Formula; Symmetry; Case; Theory; Remark; Hole mass (harmonic mean over directions) [m_e]
triclinic C₃₀H₃₆Br₂N₂O₄; P1̄, triclinic; 0.5 GPa; r2SCAN+D3(BJ); doubtful: two programs disagree under rVV10; 2.914
orthorhombic phosphoryl tribromide; Aem2, orthorhombic; -; HSE06+D3; doubtful; 2.002
Cs2SCl2Br4; I4/mmm; -; r²SCAN; doubtful; 1.115
rhombohedral Br1 H2 La1; R3̄m, rhombohedral; [112̄0], [0001] shear strain component = +2.25%; vdW-DF; -; 0.630
triclinic Co8 P8 Se3 Te5; P1, triclinic; -; PBEsol; doubtful: the gap is so narrow that the bands may be inverted; 0.483
tetragonal Ba1 F1 Ga1 O4 Sr2; I4/mcm, tetragonal; -; PBEsol; doubtful; 2.219
PbCO3; Pmmn; at 2 GPa; LDA; doubtful; 2.422
C4Br2F6Te; C2/c; at 1.5 GPa; r2SCAN+rVV10; -; 1.782